Computed values

r²SCAN on r²SCAN+rVV10 geometries predicts that a T-phase (P42/nmc) HfO2 (110) film with 6 layers of metal ions and vacuum on both sides (Miller indices referred to a 3.6 × 3.6 × 5.2 Å cell, 4 H2O adsorbed per 26 Å² surface cell on each side) (remark: the same calculation in r2SCAN+rVV10 missed its lab check) has a surface energy (mean of both faces, relative to the crystal and free H2O at 0 K) of -1.09 J/m². one-shot HSE06 on r²SCAN+rVV10 orbitals and geometries gives a vacuum-separated Hf0.5Zr0.5O2 (110) slab containing 4 cation layers and constructed from the monoclinic structure (space group P21/c) (Hf planes alternating with Zr planes, no capping or adsorbates) (remark: not checked against measurements) a surface energy (mean of both faces) of 1.38 J/m², an E − E(bulk monoclinic P21/c) of 820.2 meV per cation and an E(parent bulk) − E(monoclinic P21/c bulk) of 0.1 meV per cation. one-shot HSE06 on r²SCAN+rVV10 orbitals and geometries predicts that a vacuum-separated ZrO2 (010) slab containing 6 cation layers and constructed from the monoclinic structure (space group P21/c) (2 HCl(ads) per side per cell, cell area 27 Å²) (remark: not checked against measurements) has a surface energy (mean of both faces, relative to the crystal and free HCl at 0 K) of -0.06 J/m², an E_form from bulk monoclinic P21/c and free molecular HCl at 0 K of -16.2 meV per cation and an integral adsorption energy per HCl, starting from the uncovered film (negative for exothermic uptake) of -1.132 eV.